Formula & Space group & Method & Result \\
\hline
iron titanium antimonide Fe$_2$TiSb & Fm-3m & DFT (r2SCAN) & volume 14 Å³ per atom \\
Ca$_2$Au$_6$Zn$_9$ intermetallic & P6/mmm & DFT (r2SCAN) & states at the Fermi level per eV per atom of its element (Ca 3d) 0.42; states at the Fermi level per eV per atom of its element (Au 5d) 0.066; states at the Fermi level per eV per atom of its element (Zn 3d) 0.006 \\